According to r²SCAN+rVV10, monoclinic potassium dysprosium scandium telluride K<sub>3</sub>DySc<sub>2</sub>Te<sub>6</sub> (C2/m) has a distance to the next valence band of 0.00 eV.
At the r2SCAN level, CaMg2Rh3O8 (R3m) shows a mean Bader basin volume (Ca) of 12.7 Å³, a mean Bader basin volume (Mg) of 5.1 Å³, a mean Bader basin volume (Rh) of 11.9 Å³ and a mean Bader basin volume (O) of 13.0 Å³.
At the r²SCAN+U level, cubic cesium sodium molybdenum fluoride Cs<sub>2</sub>NaMoF<sub>6</sub> (Fm-3m) shows an electron effective mass of 9.00 m_e.
At the r2SCAN level, ZrNi3Si2 (P6/mmm) shows a mean interband ε2 from 800 to 2500 nm of 27.